The band of the antisymmetric C-H stretch of CH3 bonded to C (12 modes per cell) at the reacting site after the step Si-H* + Hf(NEt2)4 → Si-Hf(NEt2)3* + HNEt2 on H-saturated Si(100)-2×1 (two H per dimer, one on each Si) (1.2 nm² cell) was studied in rev-vdW-DF2 (remark: not checked against measurements; the product may have lower forms), where its out-of-plane IR intensity per cell equals 51 km/mol.
Within HSE06, Mg$_{\mathrm{Si}}$–P$_{\mathrm{C}}$ in 4H-carborundum (in its lowest form at each charge) (remark: not checked against measurements) is found to have a change in defect formation energy at -1.5% volumetric strain under hydrostatic deformation, charge state -1, Fermi level at the VBM of 395 meV, a change in defect formation energy at +1.5% volumetric strain under hydrostatic deformation, charge state -1, Fermi level at the VBM of -388 meV, an E$_{form}$(ε$_{biax}$ = -2%) − E$_{form}$(ε$_{biax}$ = 0), (001) plane, q = -1, E$_F$ = E$_V$ of 1041 meV, an E$_{form}$(ε$_{biax}$ = +2%) − E$_{form}$(ε$_{biax}$ = 0), (001) plane, q = -1, E$_F$ = E$_V$ of -1187 meV, a change in defect formation energy at -1% strain under uniaxial stress along [100] for charge state -1, most favorable orientation, Fermi level at the VBM of 149 meV and a change in defect formation energy at +1% strain under uniaxial stress along [100] for charge state -1, most favorable orientation, Fermi level at the VBM of -258 meV.
Within PBEsol on r²SCAN geometries, Sn migration by the vacancy mechanism in HfB2 (P6/mmm) (on Hf's site, paired with a vacancy of Hf) (remark: not checked against measurements; an upper bound; activation energies built on it missed their lab check) is found to have a migration barrier within the (001) plane of 5.80 eV, an upper bound on the 3D migration barrier of 9.38 eV and an E$_{saddle}$,max (solute hops) − E$_{min}$ (solute–vacancy pair) of 0.82 eV.
a bilayer of GaSe-type GaInS2 (S-Ga-In-S from the bottom) on SnS2 in AbC AccA stacking (sites lettered from the bottom, anions in capitals, strained to a common lattice) was studied in rev-vdW-DF2 with spin-orbit coupling (remark: not checked against measurements), where its highest valence-band energy minus the top-side vacuum energy, at 0.28 of the way from the Γ point to the K point equals -6.675 eV, its wavefunction weight on layer 1 from the bottom at the valence band edge E$_v$ equals 11 %, its wavefunction weight on layer 2 from the bottom at the valence band edge E$_v$ equals 89 %, its M-point conduction-band minimum (CBM) measured from the upper-surface vacuum level equals -5.770 eV, its CBM weight on layer 1 from the bottom equals 96 % and its CBM weight on layer 2 from the bottom equals 4 %.
Within optB88-vdW//rev-vdW-DF2, CH$_3$CHC(ads) → CH$_2$CHC(ads) + H(ads) on Al/Cu-terminated θ-CuAl$_2$(101) (remark: not checked against measurements) is found to have a ΔE of reaction with adsorbates at infinite separation of 0.31 eV.
Within r²SCAN+rVV10, the band of the Hf-Cl stretch of Cl bonded to Hf (mixed with the torsion of OH bonded to Si; 2 modes per cell) at the reacting site after the step O-H* + HfCl4 → O-HfCl3* + HCl on a-SiO$_2$ surface at a coverage of 4.1 OH/nm² (1.5 nm² cell) (remark: not checked against measurements; one small patch, and a learned potential made the glass; the product may have lower forms; less sure, as it couples to atoms that were held) is found to have an out-of-plane IR intensity per cell of 32 km/mol.
Within LC-ωPBE-D3(BJ)/SMD//B3LYP-D4, acidic Ti–N hydrolysis of TiF$_3$-NH$_2$ (oxidized Ti nitride surface cluster) with H$_3$O⁺(aq) (3 further explicit waters, etchant at 1 mol/L, hydrolysis) (remark: this method missed its lab check; the metal has fewer neighbors than in many solids, so may react far more easily than its film; the metal may hold too few waters; ωB97M-V's barriers on metals are below measured ones) is found to have a maximum Gibbs energy rise from the reactants or any minimum to a later transition state at 25 °C of 68.3 kJ mol⁻¹ and a common logarithm of the transition-state theory (TST) rate per bond per second in 1 molar etchant at 25 °C of 0.8.
Within r2SCAN, C$_{\mathrm{Al}}$–Ga$_{\mathrm{Al}}$ in alpha-aluminum(III) oxide (No. 167) (in its lowest form at each charge) (remark: the supercell may bias an open shell's anisotropy; not checked against measurements) is found to have a linear strain dependence of the formation energy under in-plane biaxial tension on (001), defect charge +2, Fermi level pinned at the valence band edge of 112 meV/%, a minimum ∂E$_{form}$/∂ε over orientations, uniaxial tension along [100] with lateral relaxation, charge state +2, Fermi level at E$_v$ of 28 meV/% and a max ∂E$_{form}$/∂ε for [100] uniaxial stress, tension positive, maximum taken over orientations, charge state q = +2, ε$_F$ = VBM of 53 meV/%.
Within r²SCAN+rVV10, a gain peak (mostly the wag of CH2 bonded to Al and C) in the infrared difference spectrum (after less before, reacting groups only, field normal to the surface, 20 cm-1 line width) of the step O-H* + AlEt3 → O-AlEt2* + C2H6 on hydroxylated monoclinic HfO$_2$($\bar{1}$11) with terminal and bridging OH densities of 2.3 and 2.3 nm⁻² respectively (1.3 nm² cell) (remark: such values missed their lab check in r2SCAN+rVV10; the product may have lower forms) is found to have an ω$_{harm}$ of 1209 cm-1.
Within PW6B95-D3(BJ)//ωB97X-D3(BJ), the reactant complex of the gas-phase protolysis Ti(CH3O)I3 + CH3OH → Ti(CH3O)2I2 + HI (singlet) (remark: not checked against measurements) is found to have a ΔH_298 with respect to the isolated reactants of -56.4 kJ mol⁻¹.
Ru(CH2CHCHCH2)(PhEt) adsorbed on Ru(0001) precovered with 0.6 PhEt per nm² (1.59 nm² cell, PhEt: ethylbenzene) was studied in rev-vdW-DF2 (remark: a bond is so stretched that an adsorbate may be little more than its pieces), where its d(Ru–H) in the adsorbate equals 1.96 angstrom and its d(C–H) in the adsorbate equals 1.15 angstrom.
An In atom (bonded to 5 O; 2.93 Å from the defect) at interstitial H (charge -1; as a hydroxyl; nearest metals Ga at 2.5 Å, In at 2.7 Å, In at 2.9 Å, In at 2.9 Å and In at 2.9 Å) in a-InGaZnO (In:Ga:Zn = 10:1:1) was studied in r2SCAN (remark: not checked against measurements; a learned potential made the glass; metals trap two of the electrons, and in HSE06 such forms are almost never as stable as charge +1; without the cell's charged background, about 0.2 eV higher per unit of positive charge; with the core hole its sign may differ), where its In 1s binding energy shift in the initial-state approximation, relative to the In mean in the pristine film equals -0.37 eV and its ΔE$_B$(In 1s, initial state) with respect to the same site in the defect-free cell equals 0.17 eV.
Within ωB97M(2) with measured sublimation enthalpies and rev-vdW-DF2's formation energy of the solid, 4 TiF₄ (g) + 6 SiH₂I₂ (g) → TiSi₂ (s) + 3 TiI₄ (g) + 4 SiF₄ (g) + 6 H₂ (g) (remark: the same calculation in ωB97M-V missed its lab check) is found to have a Δ$_r$H(298 K) of -7.58 eV.
Ca$_{\mathrm{Al}}$–Ti$_{\mathrm{Al}}$ in AlN (aluminium nitride) (charge -1, spin 1/2, about Cs symmetry, nucleus: N with 3 Al at 1.86 to 1.87 Å and 1 Ti at 2.05 Å, 2.05 Å from the atom with the most spin) was studied in r²SCAN on HSE06 geometries (remark: in a test radical the isotropic part was over 25% off the all-electron value), where its a$_{iso}$(¹⁴N) equals -1.60 MHz and its nitrogen-14 anisotropic hyperfine parameter (A∥ − a)/2 equals 1.28 MHz.
Within HSE06, Mo on W's site next to P on Se's site in 2H-WSe2 (P63/mmc) (2H polytype, at the measured lattice, charge 0, Cs symmetry) is found to have a ⟨d(P–W)⟩ over 2 W neighbors of the defect P of 2.388 angstrom.
Within DD-PBE0 on HSE06 geometries, Mg on Ga's site next to a vacancy of P in zinc-blende GaP (F-43m) (charge -3, spin 1/2, about Cs symmetry, nucleus: P with 4 Ga at 2.35 to 2.45 Å, 2.45 Å from the atom with the most spin, mean of 2 alike) is found to have a spin-up minus spin-down electron count in the atom's Voronoi cell of 0.017 electrons.
O diffusing outward at the Rh(111) surface (the most weakly bound atom of an adsorbed layer of 14.2 O atoms/nm² (8 per cell), with the others left on the surface, from its most stable site up to 2.15 Å deep to that on the surface) was studied in RPBE + harmonic transition-state theory on rescaled rev-vdW-DF2 geometries and vibrations (remark: not checked against measurements; the saddle leads to a state with a displaced host atom), where its log₁₀(k/s⁻¹) at 200 °C equals 1.9, its log₁₀(k/s⁻¹) at 300 °C equals 4.0 and its log₁₀(k/s⁻¹) at 400 °C equals 5.4.
Within PBEsol ΔSCF on HSE06 geometries, a Hf atom (bonded to 6 O at 1.97 to 2.70 Å and 1 N at 2.05 Å; bonded to the added N; 1.3 Å into the orthorhombic Hf0.5Zr0.5O2 from the interface) at an O vacancy with added N (charge -1; 0.3 Å into the orthorhombic Hf0.5Zr0.5O2 from the interface) in a stack of orthorhombic Hf0.5Zr0.5O2(100) on amorphous SiO2 (remark: atoms' shifts narrowly missed their lab check; one small model of the interface; the alloy is an ordered stand-in; the frozen core made Hf's shifts 21% too large in test molecules) is found to have a Hf 4f core-level shift relative to the same atom in the defect-free structure of -0.71 eV, an initial-state Hf 4f binding energy shift relative to the same atom in the defect-free structure of -0.63 eV and a final-state (screening) contribution to the Hf 4f binding energy shift relative to the same atom in the defect-free structure of -0.08 eV.
Within RPBE//rev-vdW-DF2, the reaction SiH$_3$Cl* → SiH$_2$Cl* + H* on Ni/Si-terminated NiSi(111) with 1.9 dmap (1-dimethylamino-2-propoxide) per nm² preadsorbed (1.54 nm² cell, dmap: 1-dimethylamino-2-propoxide) (remark: the layer has a lower arrangement that the search missed) is found to have a saddle-point energy with respect to the gaseous reactant of 0.58 eV.
Within RPBE//rev-vdW-DF2, Ir(CH$_2$CHCH$_2$)$_3$* dissociation to Ir(CH$_2$CHCH$_2$)$_2$(CH$_2$CCH$_2$)* + H* on NH/Ir(111) with 5.6 NH species/nm² (1.61 nm² cell) (remark: the layer has a lower arrangement that the search missed; the search may have missed a lower arrangement of the layer; the reactant is unbound in this method, so this means little) is found to have an E$_a$ from the adsorbed reactant of 1.42 eV.
Within rev-vdW-DF2//r²SCAN+rVV10, MoO$_2$Cl$_2$ adsorbed on a bare InAs(110) slab (coverage 0.64 per nm², intact) (remark: the same calculation in r2SCAN+rVV10 missed its lab check) is found to have a ΔE$_{ads}$ (negative means binding) of -1.16 eV.
Hf$_{\mathrm{Zr}}$–La$_{\mathrm{Zr}}$ in monoclinic zirconium(IV) oxide (No. 14) (charge 0, spin 1/2, about C1 symmetry, nucleus: Zr with 7 O at 2.01 to 2.35 Å, 2.12 Å from the atom with the most spin) was studied in HSE06 (remark: a lower, rearranged state exists), where its quadrupolar coupling constant of ⁹¹Zr equals -43.9 MHz, its electric field gradient asymmetry parameter equals 0.11, its spin-up minus spin-down electron count in the atom's Voronoi cell equals -0.015 electrons, its l = 0 projected spin population in the atom's PAW sphere equals -0.002 electrons and its N$_d$↑ − N$_d$↓ in the atom's PAW sphere equals -0.011 electrons.
Within PBEsol, the band of the rock of NH2 bonded to Si (the 2nd highest in wavenumber of 3 such; one mode per cell) at the reacting site after the step N-H* + Hf(NMe2)4 → N-Hf(NMe2)3* + HNMe2 on β-Si$_3$N$_4$(0001) surface terminated with 6.0 NH$_2$ and 6.0 NH per nm² (1.5 nm² cell) (remark: not checked against measurements; the product may have lower forms; rough, from few k-points) is found to have a total in-plane IR intensity per cell (both components added) of 96 km/mol.
Within r2SCAN, Ti migration by the vacancy mechanism in NbN (P-6m2) (on Nb's site, paired with a vacancy of Nb) (remark: not checked against measurements; activation energies built on it missed their lab check) is found to have a migration barrier within the (001) plane of 2.94 eV, an upper bound on the 3D migration barrier of 3.44 eV and an E$_{saddle}$,max (solute hops) − E$_{min}$ (solute–vacancy pair) of 2.34 eV.